## NbCu5 (Cmmm)
MACE-MPA-0 (machine-learned potential) results
mean atomic volume: 13 Å3/atom

## SrZnOS (P6₃mc)
DFT-PBEsol results
static dielectric constant ε_0: 11

## Al3P2As (I-4m2)
DFT (LDA) results
c13: 62.36 GPa
c33: 126.0 GPa
c44: 60.70 GPa
isotropic Poisson ratio (VRH): 0.264
Vickers hardness (empirical model): 7.104 GPa
longitudinal acoustic velocity (polycrystalline average): 7.101 km/s

## B4N3P (P3m1)
PET-OMat-S (machine-learned potential) results
remark: without LO-TO splitting
highest Γ-point phonon frequency: 1105 1/cm

## Au2AgCuIn2 (C2)
DFT-PBEsol results
remark: without LO-TO splitting
highest Γ-point phonon frequency: 226 1/cm

## MgSc₂SnO₆ (R3)
AM05 results
CBM effective mass: 0.56 m₀

## NiPtAl₂ (I4̄m2)
hybrid DFT (HSE06) results
softest optical mode frequency at q = 0 (negative if unstable): 138.4 1/cm

## LuCuO₂ (P6₃/mmc), under biaxial strain of -1.5% in the (101̄0) plane, other dimensions fixed
hybrid DFT (HSE06) results
computed bandgap energy: 3.9 eV

## Ba₅Te₃SSe (Cm)
hybrid DFT (HSE06) results
cell parameter a: 16.08 Å
unit-cell edge length b: 4.813 Å
c-axis length: 11.85 Å
calculated density: 4.909 g/cm^3
average nearest-neighbor distance ⟨d_NN⟩: 3.354 Å
lattice parameter β (conventional cell): 119.5 deg

## TiAu₄Al (Cmmm)
MACE-MPA-0 (machine-learned potential) results
modulus of rigidity (Hill average): 50.90 GPa
VRH-averaged elastic modulus E: 138.2 GPa
isotropic Poisson ratio (VRH): 0.358
longitudinal acoustic velocity (polycrystalline average): 4.031 km/s
polycrystalline transverse sound velocity: 1.898 km/s
Debye temperature from elastic constants: 247.8 K

## Cd₂HgZn₃Te₆ (P3m1)
mTASK results
CBM effective mass: 0.12 m₀

## LuNi₄Ga (F4̄3m)
hybrid DFT (HSE06) results
computed bandgap energy: 0.0 eV

## Pb4GeSn3 (P2)
hybrid DFT (HSE06) results
computed bandgap energy: 0.0 eV

## RbMgTeI (P3m1)
DFT (r2SCAN) results
remark: without LO-TO splitting
highest Γ-point phonon frequency: 270 1/cm

## ZrNiCuSi₂ (I4̄m2)
SevenNet-0 (machine-learned potential) results
remark: without LO-TO splitting
highest Γ-point phonon frequency: 510 1/cm

## HfZr₃O₈ (C222), fixed HfTi₃O₈ cell
DFT-PBEsol results
computed minimum direct energy gap: 4.180 eV